Calculated properties

RbCdBiBr6 (space group P312)
functional: TM
average volume per atom: 37.6 Å3/atom

Cr3S4 (space group R-3), at 8 GPa
functional: DFT-LDA
average DOS within approximately ±0.4 eV of the Fermi level: 0.622 states/eV per atom

Ag2CdSnTe4 (space group I-42m), -2% uniaxial strain along [001]
functional: DFT (PBEsol)
reflectance at 589 nm: 29.35 %
n(589 nm): 3.147
extinction coefficient k at 589 nm: 0.787
n(193 nm): 1.210
extinction coefficient k at 193 nm: 2.011

Y5ScPt3Pd3 (space group Imm2)
functional: MACE-MPA-0 (machine-learned potential)
bulk modulus: 97 GPa

Y3Ni2MnAl3 (space group P-62m)
functional: r2SCAN meta-GGA
total magnetic moment per atom: 0.39 μB/atom

Cu2PbTe3 (space group Imm2)
functional: HSE06 hybrid DFT
computed VBM–CBM gap: 0.00 eV

YGa3 (space group I4/mmm)
functional: r²SCAN-L
average DOS within approximately ±0.4 eV of the Fermi level: 0.487 states/eV per atom

Mg3Sn3Se2Te4 (space group C2/m), +3% uniaxial strain along [001], other dimensions held
functional: MACE-MPA-0 (machine-learned potential)
energy difference ΔE with respect to the unstrained lattice: 4.125 meV atom⁻¹
uniaxial stress (tension positive): 1.412 GPa

rhombohedral lanthanum chromite, +3% biaxial strain in the (10-10) plane
functional: mBJ
remark: doubtful
hole eff. mass (directional harmonic avg.): 4.767 m_e

Na2CdBr4 (space group Cmmm), -1.5% uniaxial strain along [001]
functional: mTASK
remark: doubtful
hole eff. mass (directional harmonic avg.): 1.790 m_e

Hf3CdC2 (space group P6_3/mmc)
functional: DFT (PBEsol)
average DOS within approximately ±0.4 eV of the Fermi level: 0.391 states/eV per atom

VCrIr6 (space group P4/mmm)
functional: SevenNet-l3i5 (machine-learned potential)
lowest zone-centre optic mode frequency (negative when imaginary): 63.55 cm-1